* PrPt2B2C (I4/mmm): r2SCAN+rVV10 (remark: 4f moments left out) net magnetic moment μ 0.00 μB/atom